Calculated properties

An ordered monolayer of the sulfonic acid C12H26O3S (R-SO3H → RSO3* + ½ H2, R = dodecyl) on clean Cu(100) (2-molecule cell, 5.26 molecules/nm²) was studied in BEEF-vdW on rev-vdW-DF2 geometries (remark: this kind of calculation missed its lab check; such changes were mostly too negative), where its change in work function on coating equals -1.30 eV.